When the (110) surface of CsSnSb (C2/m) (8.4 Å film) is calculated with vdW-DF3-opt1, the calculated min. direct gap is 0.476 eV.
We ran r²SCAN on Ga1 La1 Rh1(100) (P4/nmm) (d_slab = 10.7 Å) and found that its surface energy σ is 1.05 J/m2.
We ran r²SCAN on clinopyroxene LiFeSi2O6(001) (C2/c) (d_slab = 9.9 Å) (remark: not the ground state) and found that its EA is 6.16 eV.
We ran HSE06+D3 on a sheet of LaHBr2 (P63/mmc) (1 layer) (remark: doubtful: two programs disagree under rev-vdW-DF2) and found that its calculated min. direct gap is 5.362 eV.
We ran N12 on Ga1 Pd1 Y2(110) (P4/mmm) (d_slab = 9.9 Å) (remark: doubtful) and found that its N(E) within ~0.2 eV of EF is 0.678 states/eV per atom.
When the (100) surface of PbBrI (Pnma) (8.7 Å film) is calculated with GGA-PBEsol, the surface energy σ is 0.13 J/m2.
We ran HSE12 on La5PbSiO12 (C2) and found that its calculated electronic band gap is 0.00 eV.
When an O substitutional on C (site 1 of 2) in C1 N1 Ti2 (P-1) (substitution level 1/6) is calculated with DFT-LDA (remark: doubtful: it includes the strain energy of another functional's geometry), the ΔE_sub is -4.46 eV.
We ran MACE-MPA-0 (machine-learned potential) on the (001) surface of SrBiAs (Cmcm) (4.3 Å film) and found that its surface energy σ is 0.35 J/m2.
We ran r²SCAN+SOC on Ga substituting for Ge (site 1 of 3) in MgLa2Ir3Ge4 (C222) (1 in 12) and found that its N(E) within ~0.4 eV of EF is 0.547 states/eV per atom.
We ran evGW@r²SCAN on an Ag substitutional on Al (site 1 of 3) in Al4 C1 O4 (Cmc21) (substitution level 1/24) (remark: doubtful) and found that its calculated largest gap near EF is 3.094 eV.
When As1 La2 Se1(001) (I41/amd) (d_slab = 6.1 Å) is calculated with GGA-PBEsol, the surface energy σ is 0.66 J/m2.
We ran HSE on Cl1 F2 Na1 Sn1 (P21/m) and found that its electron band mass is 0.77 mₑ.
When Mg3Pd4Al2 (P-3m1) is calculated with OFR2, the calculated electronic band gap is 0.00 eV.
We ran r²SCAN+D4 on Ca2 Lu1 O6 Sb1(11-20) (R-3) (d_slab = 11.4 Å) and found that its ionization potential (IP) is 5.93 eV.
We ran v2-sregTM on ordered Mg0.25Zn0.75S0.25Se0.75(11-20) (P3m1) (d_slab = 9.9 Å) and found that its EA is 3.56 eV.